With DFT-r2SCAN, we obtain for Nb2SrSi4O14 [Pc, no. 7] a theoretical density of 3.36 g/cm^3, an E_compound − E_competing phases of 28 meV per atom and an E_coh per atom of 6.52 eV/atom.

With r²SCAN+rVV10, we obtain for In4Se3S2 [C2/m] a magnetization M of 0.0 μB per atom.

Calculations on Na6BP3O8 [Imm2, no. 44] with r²SCAN+rVV10 yield a theoretical density of 2.49 g/cm^3, an E_compound − E_competing phases of 100 meV per atom and an E_coh per atom of 4.68 eV/atom.

Calculations on the magnesium niobium beryllium germanide MgNb2Be2Ge2 [Immm, no. 71] with DFT-PBEsol yield an E_form of -0.2 eV/atom.